Zr6CN3 (C2) | r²SCAN | transverse speed of sound in a polycrystal 4.205 km/s | elastic Debye temperature 563.3 K
orthorhombic Y6AsPSb4 (Cmmm) | HSE06 | transverse speed of sound in a polycrystal 2.815 km/s | elastic Debye temperature 307.1 K
monoclinic Si6CSn3Ge2 (C2) | SevenNet-0 (machine-learned potential) | transverse speed of sound in a polycrystal 2.308 km/s | elastic Debye temperature 277.0 K
monoclinic ordered AgInTe0.5S1.5 (C2) | PET-MAD-S 1.6 (machine-learned potential) | transverse speed of sound in a polycrystal 1.542 km/s | elastic Debye temperature 173.8 K